## wurtzite AlN, Si replacing N, spin state with total moment 1 μB for defect charge 0 and 0 μB for defect charge -1
r2SCAN results
mass-weighted structural difference ΔQ = (Σ mi ΔR_i²)^½ between charge states 0 and -1: 1.41 amu^½ Å
maximum atomic displacement between charge states 0 and -1: 0.13 angstrom

## alpha-GaN, Na replacing Ga, charge +1, spin 3/2, about C3v symmetry, nucleus: Ga with 4 N at 1.93 to 1.94 Å, 1.94 Å from the atom with the most spin, mean of 6 alike
HSE06 results
remark: the isotropic part lacks core polarization
principal value of A(⁶⁹Ga) closest to zero: -32.8 MHz
gallium-69 hyperfine parameter along the principal axis of second-strongest coupling: -33.9 MHz
gallium-69 hyperfine parameter along the principal axis of strongest coupling: -34.0 MHz

## HfF4(100) surface with one added formula unit of HfF4, reaction HfH* + 3 F* → HfHF3(g) at the added Hf atom (originally bonded to 6 F), in-plane supercell area: 1.52 nm2
rev-vdW-DF2//r2SCAN+rVV10 results
remark: not checked against measurements
energy cost of releasing the etch product from the surface into the gas phase: 1.41 eV

## transition structure of the gas-phase WF6 + Si(NH2)(OSiH3)3 → W(NHSi(OSiH3)3)F5 + HF reaction, singlet path; second reactant: a molecular model of an amino group on oxide; surface modeled: silicon oxynitride
ωB97X-D3(BJ) results
imaginary frequency ν‡ (absolute value): 158 cm⁻¹
Hirshfeld charge of the first reactant fragment: -0.04 e

## amorphous TiO2 (4.1 OH/nm²) after the reaction Ru(dmbd)(CO)3 → Ru(dmbd)(CO)2* + CO, reaction Ru(dmbd)(CO)2* + H2 → Ru(dmbd)(CO)(H2)* + CO, A = 1.46 nm², P = 10 Pa
transition-state theory on optB88-vdW//r2SCAN+rVV10 results
remark: not checked against measurements; one patch of a glass that a learned potential made; the ligand could probably leave far faster unaided; with estimated vibrations
log10 of the net rate per site in s⁻¹ at 150 °C, ignoring competing reactions: -12.9
log10 of the net rate per site in s⁻¹ at 250 °C, ignoring competing reactions: -9.4
log10 of the net rate per site in s⁻¹ at 350 °C, ignoring competing reactions: -7.0
log10 of the net rate per site in s⁻¹ at 450 °C, ignoring competing reactions: -5.3

## bare ruthenium(0001), reaction RuO4 → RuO3* + O* at a full inhibitor layer of 2,2,6,6-tetramethyl-3,5-heptanedione (enol) (bound by Hthd → C11H19O2* + ½ H2; 1.9 per nm²), 1.57 nm² periodic slab model
r2SCAN+rVV10 results
remark: not checked against measurements; from a constrained structure, not a true saddle; the inhibitors move aside, over an unknown barrier; the top may be a constrained point on the way into the layer
energy of the transition state with respect to the separated reactants: -0.97 eV
transition-state energy difference between the inhibited and uninhibited surfaces (inhibited − uninhibited, each at its best site): 4.30 eV

## C2H6 adsorbed on fluorinated monoclinic HfO2(001), with 7.6 bridging F per nm², coverage 0.95 per nm², intact
HSE06-D3//r2SCAN+rVV10 results
remark: not checked against measurements; one of several forms of this termination; the surface is metastable, as it has a lower form
binding energy to the surface (negative if bound): -0.41 eV

## vapor-phase ligand metathesis of TiI4 with Al(C2H5)3 giving Ti(C2H5)I3 and Al(C2H5)2I
ωB97X-D3(BJ) results
relative entropy ΔS of the singlet TS in step 2 of 2 at 298 K and 1 bar (separated reactants as zero): -188.1 J/(mol K)
zero-point part of the activation enthalpy with respect to the separated reactants in step 2 of the 2-step singlet mechanism: 4.9 kJ/mol

## Ir(111) with its terrace covered by 1.0 Cl per nm², etch step *Ir + *Cl → IrCl(g) (the Ir is an adatom, and takes Cl from the terrace), in-plane supercell area: 1.02 nm2
rev-vdW-DF2//r2SCAN+rVV10 results
remark: not checked against measurements; the open-shell product is less sure; the saddle may be that of another motion
overall barrier height with desorption, max(Ej − Ei) for state j after state i: 5.25 eV

## AlI on Al/Rh-terminated RhAl(110)
optB88-vdW//rev-vdW-DF2 results
remark: the same calculation in rev-vdW-DF2 missed its lab check
ΔE_ads (negative for stable adsorption): -3.04 eV
E_form (ref. Al(s), HI(g), H2(g)): -2.72 eV

## 4H-SiC, interstitial Si, 4H polytype, charge -1, spin 1/2, about C1 symmetry, nucleus: Si with 2 C at 1.79 to 1.85 Å and 3 Si at 2.04 to 2.48 Å, part of the defect and with the most spin
HSE06 results
remark: this charge is never the stable one
site spin magnetisation (Voronoi-cell integration): 0.390 electrons
s-projected spin magnetization within the atom's PAW sphere: 0.025 electrons
net p-electron spin within the atom's projector augmented-wave sphere: 0.167 electrons
d-orbital spin population in the atom's PAW sphere: 0.009 electrons

## Si-H bond cleavage in SiH2(SiH3)-H (Si cluster model) by aqueous F⁻, extra explicit waters: 3, etchant: 1 M, mechanism: associative
r2SCAN-D4/SMD//B3LYP-D4 results
remark: this method missed its lab check; the change with temperature is unreliable
decadic logarithm of the Eyring–Polanyi rate per bond in s⁻¹ at 80 °C with etchant at 1 mol dm⁻³: -2.8